With one-shot HSE06 on r2SCAN+rVV10 orbitals and geometries, we obtain for an unsupported 4-cation-layer slab model of the rutile (P42/mnm) TiO₂ (110) surface (2×1 cell, with 1 × (O replaced by 2 F) on each face per 38 Å² cell) (remark: not checked against measurements) a surface formation energy (mean of both faces, relative to the crystal and free HF and H2O at 0 K) of -0.09 J/m2, a reaction energy relative to the bare film per O replaced by 2 F, consuming HF and releasing H₂O (negative if favorable) of -1.322 eV and a change in ionization potential relative to the bare film (from the bulk VBM, averaged over both surfaces) of 0.60 eV.
Calculations on a freestanding (110)-oriented tetragonal Hf₀.₅Zr₀.₅O₂ (P42/nmc) thin film with a thickness of 6 cation layers (hkl for a 3.6 × 3.6 × 5.2 Å cell, Hf/Zr planes alternating, 2 × (O → NH) per face per 26 Å²) with one-shot HSE06 on r2SCAN+rVV10 orbitals and geometries (remark: not checked against measurements; it may have no barrier to the lower form; only metastable) yield a surface formation energy (mean of both faces, relative to the crystal and free NH3 and H2O at 0 K) of 2.79 J/m2, a relative energy (references: monoclinic P21/c bulk, free NH₃ and free H₂O, 0 K) of 887.0 meV per cation and a reaction energy relative to the bare film per O replaced by NH, with NH₃ consumed and H₂O released (negative if favorable) of 0.800 eV.
With r2SCAN+rVV10, we obtain for an unsupported (111) nanosheet of 5 cation layers taken from the cubic P4̄3m polymorph of HfO₂ (at +3% biaxial strain, bare, held to its symmetry) (remark: not checked against measurements; keeps its phase only while its symmetry is held) a surface formation energy (mean of both faces, relative to the equally strained crystal) of 1.73 J/m2, a total energy referenced to the zero-strain bulk monoclinic phase (space group P21/c) of 710.1 meV per cation, a ΔE above the lowest-energy configuration found for the same film of 82 meV per cation and a vacuum level difference between the polar faces (positive minus negative) of 0.04 eV.
Calculations on a free-standing (1̄11) slab of monoclinic (P21/c) ZrO₂ with 5 cation layers (1 × (2 N replacing 3 O) per surface in a 44 Å² cell) with r2SCAN on r2SCAN+rVV10 geometries (remark: not checked against measurements) yield a surface formation energy (mean of both faces, relative to the crystal and free NH3 and H2O at 0 K) of 3.07 J/m2, a relative energy (references: monoclinic P21/c bulk, free NH₃ and free H₂O, 0 K) of 850.8 meV per cation, a ΔE_rxn for the bare film reacting with NH₃ to release H₂O, per 3 O exchanged for 2 N (negative = exothermic) of 5.350 eV and an abs(E_vac(top face) − E_vac(bottom face)) of 0.01 eV.
Calculations on the (101) facet of titanium disilicide (TiSi₂) (space group #70) (axes: 4.8 × 8.3 × 8.5 Å) with optB88-vdW//rev-vdW-DF2 (remark: not checked against measurements; in this method the crystal is unstable against its neighbouring phases) yield a surface formation energy of 1.90 J/m2.
With optB88-vdW//rev-vdW-DF2, we obtain for the (101̄0) facet of tantalum disilicide (TaSi₂) (space group #181) (outer planes as cut: Si/Si2/Ta/Si2 at depths of 0.0/0.7/1.3/2.0 Å) (remark: not checked against measurements) a surface formation energy (at mid-range chemical potentials) of 2.21 J/m2.
With rev-vdW-DF2, we obtain for the (001) surface of CuAl (space group C2/m) (outer planes as cut: Al/Cu/Cu/Al2Cu at depths of 0.0/1.2/1.3/2.6 Å, axes: 12.1 × 4.1 × 6.9 Å) (remark: not checked against measurements) a surface formation energy (at mid-range chemical potentials) of 1.85 J/m2, a surface formation energy (Al-poor limit) of 1.82 J/m2 and a surface formation energy (Al-rich limit) of 1.88 J/m2.
With one-shot HSE06 on r2SCAN+rVV10 orbitals and geometries, we obtain for a (110) slab in vacuum with 16 cation layers cleaved from bulk rock-salt ZnO (space group Fm-3m) (clean slab) (remark: not checked against measurements) a surface formation energy (mean of both faces) of 1.63 J/m2, an energy relative to bulk wurtzite (P63mc) of 419.9 meV per cation and an energy of the crystal that it was cut from relative to the bulk wurtzite (P63mc) phase of 256.7 meV per cation.
With r2SCAN on r2SCAN+rVV10 geometries, we obtain for a (100) slab in vacuum with 6 cation layers cleaved from bulk rock-salt GaN (space group Fm-3m) (clean slab) (remark: not checked against measurements) a surface formation energy (mean of both faces) of 1.09 J/m2, an energy relative to bulk wurtzite (P63mc) of 1131.6 meV per cation, an energy of the crystal that it was cut from relative to the bulk wurtzite (P63mc) phase of 929.5 meV per cation and an abs(E_vac(top face) − E_vac(bottom face)) of 0.00 eV.
Calculations on the (102) facet of nickel monosilicide (NiSi) (space group #62) (outer planes as cut: Si/Ni/Si/Si at depths of 0.0/0.1/0.3/0.4 Å, axes: 5.2 × 3.4 × 5.6 Å) with r2SCAN+rVV10//rev-vdW-DF2 (remark: not checked against measurements) yield a surface formation energy (at mid-range chemical potentials) of 2.25 J/m2.
Calculations on the (100) facet of lead (Pb) (space group #225) (no reconstruction) with r2SCAN+rVV10 on rescaled PBEsol geometries (remark: not checked against measurements) yield a surface formation energy of 0.50 J/m2. Experimentally, Pb (Fm-3m) has a mean surface energy of 0.62 J/m² (high temperature, near melting point).
With LDA on r2SCAN+rVV10 geometries, we obtain for C2/m β-Ga₂O₃ as a free-standing (001) film of 6 cation layers (ε∥ = -2% (biaxial), both faces clean, (hkl) in the 12.2 × 3.0 × 5.8 Å setting) (remark: not checked against measurements) a surface formation energy (mean of both faces, relative to the equally strained crystal) of 1.92 J/m2, an energy relative to the bulk β (C2/m) phase without strain of 362.4 meV per cation, an energy of the equally strained crystal that it was cut from relative to the bulk β (C2/m) phase without strain of 5.7 meV per cation and an abs(E_vac(top face) − E_vac(bottom face)) of 0.00 eV.